Simulation summary

fluorinated wurtzite ZnO(0001), with 5.6 bridging F per nm², C atom (in C3H9Si; bonded to 3 H and Si; one of 3 alike) of reacted SiMe3Cl (split into C3H9FSi (with F from the slab, with no bond to the surface) and Cl (on Zn)), coverage 0.92 per nm² by PBEsol ΔSCF on r²SCAN+rVV10 geometries (remark: its lab check passed, but had no case like this; the slab has an unscreened polarization field; the slab's own field lowers the top's lines by roughly 0.2 eV against the substrate's; other products may be lower) => core-level C 1s binding energy (from the vacuum level of the adsorbate-free surface, calibrated to one measured line) 289.87 eV
uncovered (111) face of platinum, C atom (bonded to 3 H and C; one of 2 alike) of intact adsorbed iPrOH, coverage 0.94 per nm² by r²SCAN ΔSCF on r²SCAN+rVV10 geometries => core-level C 1s binding energy (from the Fermi level, calibrated to one measured line) 284.07 eV
(101) surface of α-cristobalite SiO2 with a single-silanol density of 4.9 nm⁻², C atom (in C7H9MgO3; bonded to O and 3 C) of the adsorbed product of the step O-Mg(EtCp)* + O3 → O-Mg(EtCpO3)* (earlier: Mg(EtCp)2 binds at O-H and loses EtCp as EtCpH), coverage 0.61 per nm² by HSE06 ΔSCF on r²SCAN+rVV10 geometries (remark: its lab check passed, but had no case like this; the product may have lower forms) => core-level C 1s binding energy (from the vacuum level of the adsorbate-free surface, calibrated to one measured line) 291.40 eV
hydroxyl-terminated bixbyite In2O3(111) with 3.4 bridging OH groups per square nanometer, C atom (in C2H6Ga; bonded to 3 H and Ga; C-Ga 1.95 Å) of the adsorbed product of the step O-H* + GaMe3 → O-GaMe2* + CH4, coverage 0.56 per nm² by PBEsol ΔSCF on r²SCAN+rVV10 geometries (remark: its lab check passed, but had no case like this; the product may have lower forms) => core-level C 1s binding energy (from the vacuum level of the adsorbate-free surface, calibrated to one measured line) 287.80 eV
bare β-Si3N4(10-10), C atom (in CH3; bonded to 3 H, and to Si of the surface; one of 2 alike) of reacted AlMe3 (split into CH3Al (on N) and 2 × CH3 (on Si)), coverage 0.76 per nm² by r²SCAN ΔSCF on r²SCAN+rVV10 geometries (remark: its lab check passed, but had no case like this; other products may be lower) => core-level C 1s binding energy (from the vacuum level of the adsorbate-free surface, calibrated to one measured line) 290.11 eV
Si0.5Ge0.5(100)-(2×1) slab whose dimer atoms each carry one H, C atom (in C9H17N2Zr; bonded to H, 2 C and Zr; one of 5 alike) of the adsorbed product of the step Si-H* + ZrCp(NMe2)3 → Si-Zr(C5H5)(NMe2)2* + HNMe2, coverage 0.82 per nm² by r²SCAN ΔSCF on r²SCAN+rVV10 geometries (remark: its lab check passed, but had no case like this; one random arrangement of the alloy; the product may have lower forms) => core-level C 1s binding energy (from the vacuum level of the adsorbate-free surface, calibrated to one measured line) 289.64 eV
hydroxylated m-ZrO2(-111) slab with 4.5 bridge-bonded OH per nm² of surface, C atom (bonded to O, and to Zr of the surface) of intact adsorbed CO, coverage 0.75 per nm² by PBEsol ΔSCF on r²SCAN+rVV10 geometries (remark: its lab check passed, but had no case like this; less sure, as electrons probably drifted into a level that the hole pulls down) => core-level C 1s binding energy (from the vacuum level of the adsorbate-free surface, calibrated to one measured line) 293.05 eV
clean anatase TiO2(101), C atom (bonded to 3 H and Si; one of 3 alike) of intact adsorbed SiMe3(OMe), coverage 0.86 per nm² by HSE06 ΔSCF on r²SCAN+rVV10 geometries (remark: its lab check passed, but had no case like this) => core-level C 1s binding energy (from the vacuum level of the adsorbate-free surface, calibrated to one measured line) 290.10 eV
bare (100) face of diamond, reconstructed 2×1 with symmetric dimers, C atom (in C2H5O; bonded to 2 H, O and C) of reacted EtOH (split into C2H5O (on C) and H (on C)), coverage 0.99 per nm² by r²SCAN ΔSCF on r²SCAN+rVV10 geometries (remark: other products may be lower) => core-level C 1s binding energy (from the vacuum level of the adsorbate-free surface, calibrated to one measured line) 291.64 eV, core-level C 1s binding-energy shift (relative to the substrate's own line) 0.69 eV, initial-state part of the C 1s shift (relative to the substrate's own line) -0.36 eV, final-state (screening) part of the C 1s shift (relative to the substrate's own line) 1.05 eV
bare monoclinic HfO2(-111), C atom (in C4H10Ga; bonded to 3 H and C; 2.3 Å above the adsorbate-free surface's top heavy atom) of the adsorbed product of the step GaEt3 → GaEt2* + Et*, coverage 0.76 per nm² by PBEsol ΔSCF on r²SCAN+rVV10 geometries (remark: its lab check passed, but had no case like this; the product may have lower forms) => core-level C 1s binding energy (from the vacuum level of the adsorbate-free surface, calibrated to one measured line) 289.98 eV
bare Pd(111), C atom (in CO; bonded to O, and to 3 Pd of the surface) of reacted W(CO)6 (split into C5O5W (on Pd) and CO (on Pd)), coverage 0.95 per nm² by r²SCAN ΔSCF on r²SCAN+rVV10 geometries (remark: its lab check passed, but had no case like this; other products may be lower) => core-level C 1s binding energy (from the Fermi level, calibrated to one measured line) 285.54 eV
clean TiN(100), C atom (bonded to 2 H, N and C) of intact adsorbed HNEtMe, coverage 0.86 per nm² by r²SCAN ΔSCF on r²SCAN+rVV10 geometries (remark: its lab check passed, but had no case like this; the hole is probably overscreened in this small cell) => core-level C 1s binding energy (from the Fermi level, calibrated to one measured line) 287.33 eV
bare C54-TiSi2(001), C atom (bonded to 3 H and C; one of 3 alike) of intact adsorbed SiH3(NiPr2), coverage 0.64 per nm² by RPBE ΔSCF on r²SCAN+rVV10 geometries (remark: its lab check passed, but had no case like this; the thin slab distorts; the surface is metastable, as it has a lower form; a bond of the surface opens; the hole is probably overscreened in this small cell; a charge-transfer final state, so the main line may lie higher) => core-level C 1s binding energy (from the Fermi level, calibrated to one measured line) 285.08 eV
uncovered (0001) face of cobalt, C atom (in CH3; bonded to 3 H, and to 3 Co of the surface) of the adsorbed product of the step NMe2* → NMe* + CH3* (earlier: NMe2 is adsorbed alone), coverage 1.19 per nm² by PBEsol ΔSCF on r²SCAN+rVV10 geometries (remark: its lab check passed, but had no case like this; the product may have lower forms) => core-level C 1s binding energy (from the Fermi level, calibrated to one measured line) 283.96 eV
Si(100)-(2×1), with one Cl on each dimer atom, C atom (in C4H11O3P; bonded to 2 H and 2 C; C-C 1.53 Å) of reacted BuPO3H2 (bonded to the surface, from which Cl came loose), coverage 0.42 per nm² by HSE06 ΔSCF on r²SCAN+rVV10 geometries (remark: its lab check passed, but had no case like this; other products may be lower) => core-level C 1s binding energy (from the vacuum level of the adsorbate-free surface, calibrated to one measured line) 290.72 eV
unterminated 4H-SiC(11-20) surface, C atom (bonded to H and 2 C, and to Si of the surface) of intact adsorbed pyridine, coverage 0.93 per nm² by HSE06 ΔSCF on r²SCAN+rVV10 geometries => core-level C 1s binding energy (from the vacuum level of the adsorbate-free surface, calibrated to one measured line) 289.22 eV, core-level C 1s binding-energy shift (relative to the substrate's own line) 1.32 eV
uncovered (110) face of tungsten, C atom (bonded to 3 H and C; one of 4 alike) of intact adsorbed SiH3(NiPr2), coverage 0.88 per nm² by r²SCAN ΔSCF on r²SCAN+rVV10 geometries (remark: its lab check passed, but had no case like this; partly dissociated, with a bond stretched by over 18%; at best metastable, as a reacted form is lower; the hole is probably overscreened in this small cell) => core-level C 1s binding energy (from the Fermi level, calibrated to one measured line) 284.98 eV
amorphous Ta2O5 with 4.7 OH per nm², C atom (in C8H20N2OTa; bonded to 3 H and C; C-C 1.53 Å; one of 4 alike) of the adsorbed product of the step O-Ta(NtBu)(NEt2)2* + H2O → O-Ta(NtBu)(NEt2)(OH)* + HNEt2 (earlier: Ta(NtBu)(NEt2)3 binds at O-H and loses NEt2 as HNEt2), coverage 0.79 per nm² by HSE06 ΔSCF on r²SCAN+rVV10 geometries (remark: its lab check passed, but had no case like this; one small patch, and a learned potential made the glass; the surface is metastable, as it has a lower form; the product may have lower forms) => core-level C 1s binding energy (from the vacuum level of the adsorbate-free surface, calibrated to one measured line) 288.94 eV
distorted cubic TaN(100) without adsorbates, C atom (bonded to H, C and 2 Co) of intact adsorbed dicobalt hexacarbonyl tert-butylacetylene, coverage 0.65 per nm² by RPBE ΔSCF on r²SCAN+rVV10 geometries (remark: its lab check passed, but had no case like this; the thin slab distorts; the surface is metastable, as it has a lower form; a lower magnetic state wasn't used; partly dissociated, with a bond stretched by over 18%; the slab is probably too thin, so it may be 0.4 eV off) => core-level C 1s binding energy (from the Fermi level, calibrated to one measured line) 283.56 eV
Ru(0001) with 1 ML of H in fcc sites, C atom (bonded to 2 H, N and C; one of 4 alike) of intact adsorbed SiH2(NEt2)2, coverage 0.63 per nm² by r²SCAN ΔSCF on r²SCAN+rVV10 geometries (remark: its lab check passed, but had no case like this; at best metastable, as a reacted form is lower) => core-level C 1s binding energy (from the Fermi level, calibrated to one measured line) 285.46 eV
uncovered (110) face of copper, C atom (in C2H6Al; bonded to 3 H and Al) of the adsorbed product of the step AlMe3 → AlMe2* + Me*, coverage 0.93 per nm² by RPBE ΔSCF on r²SCAN+rVV10 geometries (remark: its lab check passed, but had no case like this; the product may have lower forms) => core-level C 1s binding energy (from the Fermi level, calibrated to one measured line) 283.43 eV
clean NiSi(010) surface (indexed in Pnma with b as the shortest axis), C atom (in C8H24N4Ta; bonded to 3 H and N; one of 8 alike) of reacted Ta(NMe2)5 (split into C8H24N4Ta (on Ni and Si) and C2H6N (on Ni and Si)), coverage 0.44 per nm² by RPBE ΔSCF on r²SCAN+rVV10 geometries (remark: its lab check passed, but had no case like this; the thin slab distorts; the surface is metastable, as it has a lower form; other products may be lower; a charge-transfer final state, so the main line may lie higher) => core-level C 1s binding energy (from the Fermi level, calibrated to one measured line) 286.34 eV
amorphous Si2N2O surface with NH2, OH and NH densities of 1.7, 3.4 and 3.4 nm⁻², respectively, C atom (in C2HF3O2; bonded to 3 F and C) of reacted CF3COOH (inserted into a surface Si-N bond), coverage 0.85 per nm² by r²SCAN ΔSCF on r²SCAN+rVV10 geometries (remark: its lab check passed, but had no case like this; one small patch, and a learned potential made the glass; the surface is metastable, as it has a lower form; other products may be lower) => core-level C 1s binding energy (from the vacuum level of the adsorbate-free surface, calibrated to one measured line) 297.25 eV
clean α-Al2O3(0001), C atom (bonded to H and C, and to Al of the surface) of intact adsorbed C2H2, coverage 0.73 per nm² by HSE06 ΔSCF on r²SCAN+rVV10 geometries => core-level C 1s binding energy (from the vacuum level of the adsorbate-free surface, calibrated to one measured line) 288.00 eV
adsorbate-free hexagonal La2O3(0001), C atom (bonded to H and 2 O, and to O of the surface) of intact adsorbed HCOOH, coverage 0.83 per nm² by PBEsol ΔSCF on r²SCAN+rVV10 geometries (remark: its lab check passed, but had no case like this; at best metastable, as a reacted form is lower; a bond of the surface opens; a little less sure, as it converged slowly) => core-level C 1s binding energy (from the vacuum level of the adsorbate-free surface, calibrated to one measured line) 293.03 eV
Mo(110) slab with a p(2×1) array of O adatoms in threefold-coordinated hollows (½ monolayer), C atom (bonded to H, 2 C and Hf; one of 10 alike) of intact adsorbed HfCp2Cl2, coverage 0.89 per nm² by RPBE ΔSCF on r²SCAN+rVV10 geometries (remark: its lab check passed, but had no case like this; the hole is probably overscreened in this small cell) => core-level C 1s binding energy (from the Fermi level, calibrated to one measured line) 285.19 eV
AlN(0001), with three F for every four top Al atoms, C atom (bonded to 3 H and Al, and to Al of the surface) of intact adsorbed AlMe2Cl, coverage 1.00 per nm² by HSE06 ΔSCF on r²SCAN+rVV10 geometries (remark: its lab check passed, but had no case like this; the slab has an unscreened polarization field; the slab's own field lowers the top's lines by roughly 0.55 eV against the substrate's; at best metastable, as a reacted form is lower; a bond of the surface opens) => core-level C 1s binding energy (from the vacuum level of the adsorbate-free surface, calibrated to one measured line) 290.33 eV
hydroxylated β-Ga2O3(010), with 5.8 terminal OH and 5.8 bridging OH per nm², C atom (in C4H10AlO; bonded to H, O and 2 C) of the adsorbed product of the step O-H* + AlMe2(OiPr) → O-AlMe(OiPr)* + CH4, coverage 0.73 per nm² by PBEsol ΔSCF on r²SCAN+rVV10 geometries (remark: its lab check passed, but had no case like this; the product may have lower forms) => core-level C 1s binding energy (from the vacuum level of the adsorbate-free surface, calibrated to one measured line) 291.36 eV
amorphous InGaZnO4 bearing 6.9 OH groups per square nanometer, C atom (in C6H18N3Ta; bonded to 3 H and N; one of 6 alike) of the adsorbed product of the step O-H* + O-Ta(NMe2)4* → (O)2Ta(NMe2)3* + HNMe2 (earlier: Ta(NMe2)5 binds at O-H and loses NMe2 as HNMe2), coverage 0.86 per nm² by PBEsol ΔSCF on r²SCAN+rVV10 geometries (remark: its lab check passed, but had no case like this; one small patch, and a learned potential made the glass; the surface is metastable, as it has a lower form; the product may have lower forms) => core-level C 1s binding energy (from the vacuum level of the adsorbate-free surface, calibrated to one measured line) 290.92 eV
uncovered (111) face of rhodium, C atom (in C5H5Co; bonded to H, 2 C and Co; one of 5 alike) of the adsorbed product of the step Co(C5H5)(CO)* → Co(C5H5)* + CO* (earlier: CoCp(CO)2 dissociates at its bond to CO), coverage 1.01 per nm² by r²SCAN ΔSCF on r²SCAN+rVV10 geometries (remark: its lab check passed, but had no case like this; may be in another magnetic state; the product may have lower forms) => core-level C 1s binding energy (from the Fermi level, calibrated to one measured line) 283.94 eV
bare Al(111), C atom (in C4H10AlO; bonded to 3 H and C; one of 2 alike) of the adsorbed product of the step AlMe2(OiPr) → AlMe(OiPr)* + Me*, coverage 0.91 per nm² by RPBE ΔSCF on r²SCAN+rVV10 geometries (remark: its lab check passed, but had no case like this; the product may have lower forms; the hole is probably overscreened in this small cell) => core-level C 1s binding energy (from the Fermi level, calibrated to one measured line) 285.49 eV
Ge(100)-(2×1):H with H–Ge–Ge–H dimers, C atom (in C6H14N; bonded to H, N and 2 C; one of 2 alike) of the adsorbed product of the step Ge-H* + SiH3(NiPr2) → Ge-NiPr2* + SiH4, coverage 0.78 per nm² by PBEsol ΔSCF on r²SCAN+rVV10 geometries (remark: the product may have lower forms) => core-level C 1s binding energy (from the vacuum level of the adsorbate-free surface, calibrated to one measured line) 290.19 eV